At the a mean-field microkinetic model on RPBE//rev-vdW-DF2 (worse than guessing on published processes) level, thermal ALD of NiSi2 on its own Si-terminated (111) face with [NiCl2(tmeda)] in the first half-cycle and SiH3CH3 in the second (doses: 10 Pa for 2 s then 100 Pa for 10 s, with 5 s purges, tmeda: tetramethylethylenediamine) (remark: this model missed its lab check; growth from the precursor alone may be false; the model has no sink for the precursor's carbon, so any that stays limits growth; some by-products' volatility is assumed; the precursor may be bound too weakly, as this method favours another spin; saturation is unsure, as dense layers rebuild the surface; no growth of NiSi2; that may be false, as this functional puts deposition too far uphill; not yet steady) shows a net Ni atom uptake per ALD cycle at 200 °C of -0.015 atoms/nm², a net Si atom uptake per ALD cycle at 200 °C of -0.017 atoms/nm², a net Ni atom uptake per ALD cycle at 300 °C of 0.00 atoms/nm², a net Si atom uptake per ALD cycle at 300 °C of 0.00 atoms/nm², a net Ni atom uptake per ALD cycle at 400 °C of 0.051 atoms/nm² and a net Si atom uptake per ALD cycle at 400 °C of 0.00 atoms/nm².
According to a mean-field microkinetic model on rev-vdW-DF2 (worse than guessing on published processes), thermal ALD of Ni2Si on Ni-terminated δ-Ni2Si(100) (axes b < a < c) from Ni(iPr-dad)2, then SiH4, then H2 (doses: 10 Pa for 2 s then 100 Pa for 10 s then 100 Pa for 10 s, with 5 s purges, iPr-dad: 1,4-diisopropyl-1,4-diazabutadiene) (remark: this model missed its lab check; growth from the precursor alone may be false; the model has no sink for the precursor's carbon, so any that stays limits growth; saturation is unsure, as dense layers rebuild the surface; no growth of Ni2Si, with solid Si3N4 favoured; that may be false, as this functional puts deposition too far uphill; not yet steady) has a net Ni atom uptake per ALD cycle at 100 °C of 0.010 atoms/nm² and a net Si atom uptake per ALD cycle at 100 °C of 0.021 atoms/nm².
At the a mean-field microkinetic model on optB88-vdW//rev-vdW-DF2 (worse than guessing on published processes) level, the thermal ALD recipe for NiSi with the nickel precursor [Ni(Cp)(NO)] dosed before the co-reactant Si3H8 on (111)-oriented, Ni/Si-terminated NiSi (doses: 10 Pa for 2 s then 100 Pa for 10 s, with 5 s purges) (remark: this model missed its lab check; the model has no sink for the precursor's carbon, so any that stays limits growth; saturation is unsure, as dense layers rebuild the surface; no growth of NiSi, with solid Si3N4 favoured; that may be false, as this functional puts deposition too far uphill; not yet steady) shows a net Ni atom uptake per ALD cycle at 100 °C of 0.00 atoms/nm², a net Si atom uptake per ALD cycle at 100 °C of 0.00 atoms/nm², a net Ni atom uptake per ALD cycle at 200 °C of 0.0065 atoms/nm² and a net Si atom uptake per ALD cycle at 200 °C of 0.013 atoms/nm².